At the PBEsol level, the (110) surface plane of Ti2MoPd (space group #225) (d_slab = 11.0 Å) shows a work function of 4.52 eV.
At the r2SCAN level, the (110) surface of TiRuIrAl (space group F-43m) (8.5 Å film) shows a work function of 4.60 eV.
According to MS1, a (11-20) slab of SrMgZn2Ge2 (about 9 Å thick, orientation given in the ordered crystal's axes, with indium in place of the outermost zinc) has a work function of 3.87 eV.
According to r2SCAN, the (001) surface plane of Sc2ZrN3 (space group #71) (d_slab = 9.5 Å) has a work function of 2.21 eV.
According to r2SCAN, the (110) surface of ScRh4 (space group I4/m) (12.9 Å film) has a work function of 4.70 eV.
According to PBEsol, the (101) surface plane of BaIr2B2 (space group #139) (d_slab = 7.4 Å) has a work function of 4.34 eV.
At the r2SCAN level, the (110) surface plane of Hf4CN3 (space group #123) (d_slab = 6.8 Å) (remark: doubtful) shows a work function of 2.34 eV.
At the r2SCAN level, a (100) slab of PdAu4In (about 9 Å thick, orientation given in the ordered crystal's axes, with silver in place of the outermost gold) shows a work function of 4.25 eV.
At the HSE06 level, the (10-10) surface of Sc4RhPd2Ag (space group R-3m) (5.3 Å film) shows a work function of 3.33 eV.
At the PBEsol level, the (100) surface of RhNiCu2 (space group I-4m2) (5.5 Å film) shows a work function of 4.99 eV.
According to PBEsol, the (100) surface plane of Mn3Al2B2 (space group #65) (d_slab = 7.1 Å) has a work function of 4.01 eV.
According to r2SCAN, the (110) surface of FeB-type TiSi (space group Pnma) (7.9 Å film) has a work function of 4.04 eV.
At the SOGGA level, the (001) surface of Ti2W2C3 (space group C2/m) (10.3 Å film) shows a work function of 4.08 eV.
At the HSE06 level, the (110) surface of Sc5Sb4S (space group I4/mmm) (8.6 Å film) shows a work function of 3.82 eV.
At the r2SCAN level, the (11-20) surface plane of Pd3Au2In2Sn (space group #160) (d_slab = 8.8 Å) shows a work function of 4.45 eV.
According to HSE06, the (010) surface of Y6ZnSe5 (space group C2/m) (12.1 Å film) has a work function of 2.59 eV.